crystal & case & theory & atomic spin population (Voronoi partitioning) [electrons] \\
\hline
diamond cubic Si & substitutional boron complexed with an interstitial cobalt atom, charge 0, spin 1, about C3v symmetry, nucleus: Si with 4 Si at 2.36 to 2.41 Å and 1 Co at 2.44 Å, 2.44 Å from the atom with the most spin, mean of 3 alike & DD-PBE0 on HSE06 geometries & 0.043 \\